ZrSe₃ [P2₁/m], 2D form, 2 ML | PBE+D3(BJ) | cleaving energy 0.45 J m⁻²
ZrSn₃S₈ [C2/m], 2D form, 2 ML | SevenNet-l3i5+D3(BJ) (machine-learned potential) | cleaving energy 0.35 J m⁻²